compound, system, method, remark, transition level below conduction band (+1/-1) [eV]
Cl_O in a-InGaZnO4 (cooling rate 270 K/ps), "O position, pre-defect bond distances (Å): 1.87 (Ga), 2.03 (Zn), 2.05 (Zn), 2.26 (In)", HSE06 hybrid DFT, a learned potential made the glass; not checked against measurements; one site in one model; includes a lasting rearrangement of the glass; in a larger cell the conduction band may take its electrons, -0.28